At the HSE06+D3(BJ) level, SiSTe (P2_1/c) shows a hole mass (harmonic mean over directions) of 1.155 m_e. At the PBEsol level, BeLiVO4 (I-4) (remark: doubtful) shows a hole mass (harmonic mean over directions) of 5.708 m_e. At the PBEsol level, ordered PbS0.4Te0.6 (C2/m) (remark: doubtful: it relaxed to a cell whose proportions differ from the given one's by over 8%) shows a hole mass (harmonic mean over directions) of 0.106 m_e, a shear modulus (Hill average) of 28.45 GPa, a Young's modulus (Hill average) of 71.78 GPa, a Poisson's ratio (Hill average) of 0.261 and a longitudinal speed of sound in a polycrystal of 3.280 km/s. According to HSE06, GaZrCN (R3m) (remark: doubtful) has a hole mass (harmonic mean over directions) of 0.313 m_e.